## bare Cu(111), (1-ethyl-1,4-cyclohexadiene)(ethylbenzene)ruthenium adsorbed on a full inhibitor layer of 3-hexyne (bound by hexyne → C6H9* + ½ H2; 2.7 per nm²), 1.48 nm² cell
rev-vdW-DF2//r²SCAN+rVV10 results
remark: not checked against measurements
adsorption energy for molecular (undissociated) adsorption, negative if favorable: -0.61 eV